First-principles data

OZn, Ru_Zn center, spin magnetic moments of 4 and 5 μB in charge states +2 and +1, respectively, metastable in charge state +2
functional: r2SCAN
remark: from an extrapolated curve; such values missed their lab check
relaxation energy (charge +2, from the geometry of charge +1): 1.23 eV
relaxation energy (charge +1, from the geometry of charge +2): 1.76 eV

GaP, Ag_Ga center, total magnetic moment 1 μB for q = -1 and 0 μB for q = -2
functional: r2SCAN
remark: such values missed their lab check
relaxation energy (charge -1, from the geometry of charge -2): 0.10 eV
Huang Rhys factor (charge -1, from the geometry of charge -2): 5.4
effective phonon energy (charge -1, along the -1/-2 configuration coordinate): 16 meV
relaxation energy (charge -2, from the geometry of charge -1): 0.11 eV
Huang Rhys factor (charge -2, from the geometry of charge -1): 5.6
effective phonon energy (charge -2, along the -1/-2 configuration coordinate): 17 meV